Calculated properties

According to HSE06 hybrid DFT, the V-Mo compound V6Mo (No. 148) (-3% biaxial strain in the (0001) plane) has a density of states N(E) averaged over approximately E_F ± 0.2 eV of 0.870 states/eV per atom and a direction-averaged in-plane stress σ_ip (positive for tension) of -0.153 GPa. At the r2SCAN-L level, silver gold sulfide (AgAuS2) (No. 12) (-1% uniaxial strain along [100]) shows a density of states N(E) averaged over approximately E_F ± 0.2 eV of 0.113 states/eV per atom. According to DFT (PBEsol), CuO (P42/mmc) (+3% biaxial strain in the (100) plane) has a density of states N(E) averaged over approximately E_F ± 0.2 eV of 0.567 states/eV per atom, a Fermi-surface average of v_F of 2.903 10⁵ m/s, an energy relative to the unstrained structure of 17.99 meV atom⁻¹ and a direction-averaged in-plane stress σ_ip (positive for tension) of 8.787 GPa. At the SOGGA level, Zr2TiRh (P4/mmm) shows a density of states N(E) averaged over approximately E_F ± 0.2 eV of 1.309 states/eV per atom and a Fermi-surface average of v_F of 2.594 10⁵ m/s. According to PBEsol+SOC, yttrium tungsten boride (YW2B6) (No. 191) has a density of states N(E) averaged over approximately E_F ± 0.2 eV of 0.430 states/eV per atom. At the DFT-LDA level, Sc2MoAl5 (I4mm) (on the lattice of Sc2MoGa5) shows a density of states N(E) averaged over approximately E_F ± 0.2 eV of 0.482 states/eV per atom. At the r2SCAN meta-GGA level, the Ni-Cu-Al compound NiCuAl (No. 38) (on the lattice of NiCuGa) shows a density of states N(E) averaged over approximately E_F ± 0.2 eV of 0.352 states/eV per atom. At the HSE06 hybrid DFT level, the Pd-Ni-Al compound PdNi2Al (No. 123) (at 2.5 GPa) shows a density of states N(E) averaged over approximately E_F ± 0.2 eV of 0.232 states/eV per atom, an electron spin polarization in an energy window around E_F of 4.85 % and a largest atomic spin magnetic moment of 0.765 μ_B. According to r2SCAN meta-GGA, titanium cobalt selenide (Ti6CoSe2) (No. 189) has a density of states N(E) averaged over approximately E_F ± 0.2 eV of 0.644 states/eV per atom. According to r2SCAN meta-GGA, the Ti-Pt compound TiPt8 (No. 139) has a density of states N(E) averaged over approximately E_F ± 0.2 eV of 0.881 states/eV per atom. At the HSE06 hybrid DFT level, calcium indium nitride (CaInN) (No. 129) shows a density of states N(E) averaged over approximately E_F ± 0.2 eV of 0.099 states/eV per atom. At the DFT (PBEsol) level, silver gold selenide (Ag3AuSe2) (No. 155) (-1% uniaxial strain along [11-20]) shows a density of states N(E) averaged over approximately E_F ± 0.2 eV of 0.066 states/eV per atom, an energy relative to the unstrained structure of 0.154 meV atom⁻¹ and a longitudinal stress in uniaxial tension (+) or compression (−) of -0.231 GPa. At the DFT (PBEsol) level, the Ta-Pt compound Ta5Pt (No. 12) (+1.5% biaxial strain in the (100) plane) shows a density of states N(E) averaged over approximately E_F ± 0.2 eV of 0.689 states/eV per atom, an energy relative to the unstrained structure of 7.114 meV atom⁻¹ and a direction-averaged in-plane stress σ_ip (positive for tension) of 4.291 GPa. At the r2SCAN+SOC level, Ba2MgIn3 (Cm) shows a density of states N(E) averaged over approximately E_F ± 0.2 eV of 0.482 states/eV per atom. According to SCAN, the Ti-Ni-Zn-In compound TiNiZnIn (No. 216) has a density of states N(E) averaged over approximately E_F ± 0.2 eV of 0.482 states/eV per atom and a Fermi-surface average of v_F of 4.245 10⁵ m/s. According to DFT (PBEsol), Zr3SiSe (No. 63) (+2.4% biaxial strain in the (001) plane) has a density of states N(E) averaged over approximately E_F ± 0.2 eV of 0.709 states/eV per atom, an energy relative to the unstrained structure of 11.14 meV atom⁻¹ and a direction-averaged in-plane stress σ_ip (positive for tension) of 3.193 GPa. According to DFT (PBEsol), barium lanthanum copper germanide (BaLaCu2Ge2) (No. 164) has a density of states N(E) averaged over approximately E_F ± 0.2 eV of 0.583 states/eV per atom, a Hill-averaged shear modulus G_H of 29.36 GPa, a polycrystalline Young's modulus (Hill) of 76.64 GPa, a c11 of 112.8 GPa, a c12 of 51.89 GPa and a c13 of 45.19 GPa. According to MS-PBEl, dinickel boride (No. 140) (at 3 GPa) has a density of states N(E) averaged over approximately E_F ± 0.2 eV of 0.585 states/eV per atom. At the r2SCAN-L level, lanthanum cobalt antimonide (La3CoSb) (No. 221) shows a density of states N(E) averaged over approximately E_F ± 0.2 eV of 0.964 states/eV per atom. At the HSEsol level, lanthanum palladium zinc silicide (LaPdZn2Si) (No. 44) shows a density of states N(E) averaged over approximately E_F ± 0.2 eV of 0.368 states/eV per atom. At the r2SCAN meta-GGA level, Au6InSn (Fm-3m) shows a density of states N(E) averaged over approximately E_F ± 0.2 eV of 0.310 states/eV per atom. At the DFT (PBEsol) level, the Ir-Mg-Al compound Ir2MgAl (No. 123) shows a density of states N(E) averaged over approximately E_F ± 0.2 eV of 0.305 states/eV per atom, a Fermi-surface average of v_F of 7.861 10⁵ m/s, a Hill-averaged shear modulus G_H of 110.4 GPa, a polycrystalline Young's modulus (Hill) of 278.1 GPa, a c11 of 332.5 GPa and a c12 of 135.9 GPa. According to DFT-LDA, the La-In compound LaIn (No. 63) has a density of states N(E) averaged over approximately E_F ± 0.2 eV of 1.199 states/eV per atom and a Fermi-surface average of v_F of 2.061 10⁵ m/s. At the BEEF-vdW level, the Ni-Sn compound NiSn (No. 11) (on the lattice of CuSn) shows a density of states N(E) averaged over approximately E_F ± 0.2 eV of 0.705 states/eV per atom and a Fermi-surface average of v_F of 4.843 10⁵ m/s. According to r2SCAN meta-GGA, the Mg-Ni-Ag-In compound MgNiAgIn (No. 216) has a density of states N(E) averaged over approximately E_F ± 0.2 eV of 0.374 states/eV per atom, a Fermi-surface average of v_F of 9.058 10⁵ m/s, an unscreened plasma energy averaged over polarisation directions of 7.106 eV and a (ρλ)_avg over directions of 9.100 10⁻¹⁶ Ω m². According to WC, LaAgZn2 (R-3m) has a density of states N(E) averaged over approximately E_F ± 0.2 eV of 0.899 states/eV per atom and a Fermi-surface average of v_F of 4.038 10⁵ m/s. According to DFT (PBEsol), the Nb-Rh-Ga compound Nb6RhGa (No. 200) has a density of states N(E) averaged over approximately E_F ± 0.2 eV of 1.176 states/eV per atom, a Hill-averaged shear modulus G_H of 83.86 GPa, a polycrystalline Young's modulus (Hill) of 220.3 GPa, a c11 of 348.6 GPa, a c12 of 121.5 GPa and a c44 of 68.34 GPa. At the LDA (VWN) level, the Co-Au compound Co7Au (No. 225) shows a density of states N(E) averaged over approximately E_F ± 0.2 eV of 1.285 states/eV per atom, an electron spin polarization in an energy window around E_F of -77.31 % and a largest atomic spin magnetic moment of 1.698 μ_B. According to r2SCAN meta-GGA, the Ni-Bi compound NiBi2 (No. 12) has a density of states N(E) averaged over approximately E_F ± 0.2 eV of 0.457 states/eV per atom. According to r2SCAN meta-GGA, TaVTi4Ga2 (I4/mmm) (on the lattice of TaVMn4Ga2) has a density of states N(E) averaged over approximately E_F ± 0.2 eV of 1.163 states/eV per atom. At the MS2 level, the Mn-In-Ga compound Mn2InGa (No. 123) (on the lattice of Ti2InGa) shows a density of states N(E) averaged over approximately E_F ± 0.2 eV of 0.757 states/eV per atom, a Fermi-surface average of v_F of 3.811 10⁵ m/s, an electron spin polarization in an energy window around E_F of -44.26 % and a largest atomic spin magnetic moment of 3.513 μ_B. At the SCAN level, the Pt-Zn-Ga compound Pt2ZnGa2 (No. 164) shows a density of states N(E) averaged over approximately E_F ± 0.2 eV of 0.271 states/eV per atom.